DFT results

At the r²SCAN+rVV10 with HSE06 band edges level, a cubic Cu(110) contact on orthorhombic Ge$_2$ON$_2$(110) (remark: this method failed a lab check: a barrier's change between two metals on one substrate) shows an electron barrier height of 2.03 eV and a hole barrier height of 2.43 eV.
According to r²SCAN+rVV10 with HSE06 band edges, a cubic HfC(100) contact on cubic BN(100) (remark: this method failed a lab check: a barrier's change between two metals on one substrate) has an electron barrier height of 4.16 eV and a hole barrier height of 1.63 eV.
According to r²SCAN+rVV10 with HSE06 band edges, a cubic Co(111) contact on rhombohedral RbSmS$_2$(0001) (remark: this method failed a lab check: a barrier's change between two metals on one substrate; 4f levels left out) has an electron barrier height of 2.87 eV and a hole barrier height of 0.222 eV.
At the r²SCAN+rVV10 with HSE06 band edges level, P-6m2 LiPd(10-11) on I-4 BAsO4(100) (remark: this method failed a lab check: a barrier's change between two metals on one substrate) shows an electron barrier height of 1.31 eV and a hole barrier height of 5.44 eV.
According to r²SCAN+rVV10 with HSE06 band edges, a hexagonal Hf(0001) contact on trigonal SrSb$_2$O$_6$(11$\bar{2}$0) (remark: this method failed a lab check: a barrier's change between two metals on one substrate) has an electron barrier height of 0.462 eV and a hole barrier height of 4.39 eV.
At the r²SCAN+rVV10 with HSE06 band edges level, a hexagonal Ti$_2$AlC(0001) contact on cubic ScPtSb(110) (remark: this method failed a lab check: a barrier's change between two metals on one substrate) shows an electron barrier height of 0.674 eV and a hole barrier height of 0.103 eV.
According to r²SCAN+rVV10 with HSE06 band edges, a 1T-TaS$_2$ contact to single-layer SnO (remark: this method failed a lab check: a barrier's change between two contacts, against spectra) has an electron barrier height of 2.71 eV and a hole barrier height of 1.28 eV.
At the r²SCAN+rVV10 with HSE06 band edges level, an orthorhombic W$_2$C(101) contact on InSe(0001) [P6$_3$/mmc] (remark: this method failed a lab check: a barrier's change between two metals on one substrate) shows an electron barrier height of 0.354 eV and a hole barrier height of 0.768 eV.
At the r²SCAN+rVV10 with HSE06 band edges level, Fm-3m Au(111) on P63/mmc MoTe2(0001) (remark: this method failed a lab check: a barrier's change between two metals on one substrate) shows an electron barrier height of 0.447 eV and a hole barrier height of 0.761 eV.
At the r²SCAN+rVV10 with HSE06 band edges level, a cubic RuAl(111) contact on GaSe(0001) [P$\bar{6}$m2] (remark: this method failed a lab check: a barrier's change between two metals on one substrate) shows an electron barrier height of 0.674 eV and a hole barrier height of 1.11 eV.
At the r²SCAN+rVV10 with HSE06 band edges level, Pm-3m SrTl(110) on I4/mmm Sr2ZnN2(001) (remark: this method failed a lab check: a barrier's change between two metals on one substrate) shows an electron barrier height of 0.471 eV and a hole barrier height of 1.15 eV.
According to r²SCAN+rVV10 with HSE06 band edges, a cubic Au(110) contact on orthorhombic Sb$_2$Se$_3$(100) (remark: this method failed a lab check: a barrier's change between two metals on one substrate) has an electron barrier height of 0.388 eV and a hole barrier height of 0.953 eV.